Simulation summary

crystal, symmetry, theory, remark, ΔE_f [eV/atom]
MgAlInHfO6, R3, r²SCAN+rVV10, -, -3.07
Ga2In2PAs3, "F-43m, No. 216", revTPSS, doubtful: it includes the strain energy of another functional's geometry, -0.21
Zn8SeTe7, "Fmm2, No. 42", PBEsol+D3, doubtful: it includes the strain energy of another functional's geometry, -0.24
Cd2Zn2S3Se, "Pmm2, No. 25", r2SCAN meta-GGA, -, -0.84
Mo3Hf2, "R-3m, No. 166", DFT-LDA, -, -0.11
TeAsI, C2/m, vdW-DF3-opt1, -, -0.28
Zr3PO, "R-3, No. 148", r2SCAN meta-GGA, -, -1.66
Pb4CdSSe4, "I4/m, No. 87", PET-MAD-S 1.6 (machine-learned potential), -, -0.67